Simulation summary

Formula	Symmetry	Functional	ΔHf [eV atom⁻¹]
Ga4AlP4As	Imm2	PBEsol	-0.41